Simulation summary

Task: estimate the LC-ωPBE result for a Si DB backed by three C atoms near the 4H-SiC(0001)/Al2O3 interface (0.8 Å into the 4H-SiC from interface 1, the Si face, (0001), of 4H-SiC against Al2O3, total charge 0, reaction: Si• + NH3 → Si-NH2 + H) (remark: one path at one site in one model; an end point may not be fully relaxed; not checked against measurements).
Answer: energy of the final state relative to the neutral dangling bond alone and NH3 in the gas -0.26 eV